First-principles data

Calculations on pyridine adsorbed on α-cristobalite SiO2(101) with 4.9 NH2 per nm² (coverage 0.61 per nm², intact) with r²SCAN+rVV10 (remark: the surface is metastable, as it has a lower form) yield a shortest hydrogen bond (N-H···N, from the surface's H to the acceptor) of 2.13 Å.